DFT results

According to hybrid DFT (HSE06), Cs2InScS4 in P-3m1 has a computed smallest direct gap of 3.100 eV, a shear modulus (Hill average) of 25.77 GPa, a Young's modulus (Hill average) of 65.57 GPa, an elastic constant C11 of 82.99 GPa, an elastic constant C12 of 33.65 GPa and an elastic constant C13 of 25.27 GPa.
According to hybrid DFT (HSE06), BaTiV2O8 in P-3m1, no. 164 has a computed smallest direct gap of 3.825 eV.